DFT results

compound  symmetry  system  theory  density of electronic states g(E) within roughly 0.4 eV on either side of the Fermi level [states/eV per atom]
Ga4Ni3RuY2  #115  tin dopant on a gallium site (site 2 of 3), substituted fraction x = 1/16  DFT-PBEsol  0.596